DFT results

| compound | symmetry | system | theory | remark | result | lab value |
|---|---|---|---|---|---|---|
| Hg2SSe | P3m1 | -3.6% biaxial strain in the (0001) plane, other dimensions held | PBEsol | doubtful | E_strain 30.55 meV per atom | - |
| RuMoSi | F-43m | - | PBE | - | Voigt–Reuss–Hill shear modulus 75.80 GPa; Young's modulus (Voigt–Reuss–Hill average) 203.2 GPa; elastic stiffness c11 284.0 GPa; elastic stiffness c12 176.3 GPa; elastic stiffness c44 95.33 GPa; ν_VRH 0.340 | - |
| FeCoPtNi5 | P4/mmm | - | PBEsol | - | total magnetic moment per atom 1.04 Bohr magnetons per atom | - |
| Bi2In2Pd3 | C2/m | - | SevenNet-0 (machine-learned potential) | - | frequency of the lowest Γ-point optical mode (negative values denote imaginary frequencies) 42.88 cm^-1 | - |
| VTaC2 | P4/mmm | - | PBEsol | - | frequency of the lowest Γ-point optical mode (negative values denote imaginary frequencies) 205.7 cm^-1 | - |
| CuPbSrO3 | Imm2 | at 5 GPa | PBEsol | - | DOS within ~0.2 eV of EF 0.126 states/eV per atom | - |
| rutile tin dioxide | - | - | HSE06@PBE | - | calculated band gap Eg 2.38 eV | band gap 3.7 eV (n-type) |
| ZrNbO4 | P-4m2 | +2.4% biaxial strain in the (001) plane | SevenNet-0 (machine-learned potential) | - | average volume per atom 11.8 Å^3/atom | - |
| zinc silicon phosphide (ZnSiP2) | I-42d | on the lattice of ZnGeP2 | r2SCAN | doubtful | electron effective mass m* 0.33 mₑ | unstrained ZnSiP2 (I-42d): electron mass 0.4 m_e (single crystal) |
| SnSi5C6 | Cm | -2% biaxial strain in the (001) plane | SevenNet-l3i5 (machine-learned potential) | - | average volume per atom 11.0 Å^3/atom | - |
| SbFeO2S | Pmm2 | - | optB88-vdW | doubtful: it includes the strain energy of another functional's geometry | formation enthalpy -0.78 eV/atom | - |
| AgMo3 | P2/m | - | LDA | - | unit-cell edge length a 5.286 Å; lattice constant b 4.364 Å; c-axis lattice parameter 5.468 Å; density 10.76 g/cm3; average nearest-neighbor distance 2.595 Å; conventional unit cell angle β 104.6 deg | - |